Calculated properties

CH$_3$-terminated Si(111) (one CH$_3$ per top-layer Si), etch step (*Si)3Si(CH3) + H2O(g) → (*Si)2Si(CH3)(OH) + *SiH (H2O breaking the Si-Si back bond), simulation cell of 1.15 nm²; rev-vdW-DF2//r²SCAN+rVV10 (remark: r2SCAN+rVV10 missed its lab check on barriers); activation barrier relative to the adsorbed reactants 2.65 eV; transition state energy E$_{TS}$ referenced to the free reactants 2.54 eV; reverse barrier 1.74 eV; overall activation energy (maximum energy increase from any state to any subsequent state) 2.65 eV
bare a-InGaZnO$_4$, O atom (in C2H3O2; bonded to C, and to Zn of the surface) of reacted acetic acid (split into C2H3O2 (on In and Zn) and H (on O)), surface concentration Γ = 0.86 nm⁻²; r²SCAN ΔSCF on r²SCAN+rVV10 geometries (remark: its lab check passed, but had no case like this; one small patch, and a learned potential made the glass; other products may be lower); O 1s binding energy (referenced to the vacuum level of the adsorbate-free surface, calibrated to one measured line) 538.04 eV; O 1s BE shift from the substrate signal 2.00 eV; O 1s core-level shift excluding final-state screening, relative to the same line of the substrate 1.07 eV; O 1s final-state shift vs. the substrate line 0.93 eV
neutral Br atom interacting with a neutral Nb atom in vacuum, lowest electronic state found, head-on collision, vs. center-of-mass energy; scalar-relativistic ωB97M-V (remark: not checked against measurements); distance of closest approach at 1 eV 1.856 angstrom; distance of closest approach at 3 eV 1.784 angstrom; distance of closest approach at 10 eV 1.630 angstrom; distance of closest approach at 30 eV 1.419 angstrom; distance of closest approach at 100 eV 1.144 angstrom; distance of closest approach at 300 eV 0.882 angstrom
tetragonal SrTiO$_3$(001) exposing a bare TiO$_2$ surface plane, etch step *TiF + HF(g) → *TiF-F + H (on 1 O) (HF splitting its H-F bond; once the site has reacted with 1 HF), surface area of 1.21 nm² per cell; rev-vdW-DF2//r²SCAN+rVV10 (remark: not checked against measurements; a barrierless path may exist; a higher saddle may lie on the way; a lower path may exist; a surface atom is also pulled from its site); activation barrier relative to the adsorbed state 0.96 eV; apparent activation barrier relative to the separated reactants 0.09 eV; reverse barrier 0.84 eV
SiO2 on Si(001), Si dangling bond (backed by three Si, a model of the Pb1 centre) with Sb in place of the Si near the interface, 0.7 Å into the Si from interface 2; HISS (remark: one site in one model; not checked against measurements); passivation reaction energy (negative if exothermic) exchanging atoms with rhombohedral Sb and Si (Fermi level at mid-gap of Si) -1.11 eV
loss of SiH from adsorbed cyclo[CH(SiH)CHCHCHCH] to give Cp(ads) and SiH(ads) on hexagonal MoSi$_2$(10$\bar{1}$1) terminated by silicon; r²SCAN+rVV10//rev-vdW-DF2 (remark: the same calculation in rev-vdW-DF2 missed its lab check); forward activation barrier from the adsorbed reactant 0.88 eV
gas-phase reaction Co(EtCp)2 → Co(cyclo[C(CH2)CHCHCHCH])(EtCp) + CH3; r²SCAN-D4//PBE0-D3(BJ) (remark: not checked against measurements; a ground state's spin is unsure); 298 K enthalpy of reaction 218.5 kJ/mol
anatase TiO$_2$ supercell of 16 formula units with 1 Y and 1 Ta substituting for Ti, relaxed to zero stress, lowest-energy configuration sampled, SG P1, axes as in ideal anatase, a ≤ b; DFT (LDA) (remark: not checked against measurements); unit-cell edge length a 3.769 angstrom; b-axis length 3.773 angstrom; c lattice parameter 9.656 angstrom; volume per formula unit 34.33 Å3; maximum lattice angle deviation from 90° 0.4 deg
a-InGaZnO (In:Ga:Zn = 1:3:2), O atom (bonded to 1 In, 1 Ga and 1 Zn; 3.23 Å from the defect) at interstitial H (charge -1; as a hydroxyl; nearest metals Zn at 2.4 Å, In at 2.7 Å, Ga at 2.7 Å, Zn at 2.7 Å and In at 2.8 Å); LAK on r²SCAN geometries (remark: such values missed their lab check; a learned potential made the glass; metals trap two of the electrons, and in HSE06 such forms are almost never as stable as charge +1; includes a lasting rearrangement of the glass); ¹⁷O quadrupole coupling C_Q (eQV_zz/h) 3.75 MHz
C solute at the bcc Mo Σ3 (110) twist boundary, interstitial solute, areal density 4.75 nm⁻²; DFT (r2SCAN); shortest C–Mo interatomic distance 2.07 angstrom; q$_{Bader}$(C solute) -1.48 e; GB expansion along the plane normal, referenced to the clean GB 0.22 angstrom
B2 CuZn; rev-vdW-DF2 (remark: has imaginary modes); highest phonon wavenumber, LO-TO splitting not included 222 cm⁻¹; ZPE 0.026 eV per atom; S$_{vib}$ at 298 K per mole of formula units 76.6 J/(mol K)
gas-phase dissociative ionization e⁻ + AlMe2(vinyl) → AlMe(vinyl)⁺ + CH3 + 2 e⁻; r²SCAN-D4//ωB97X-D3(BJ) (remark: not checked against measurements); thermodynamic threshold (T = 0 K) 9.60 eV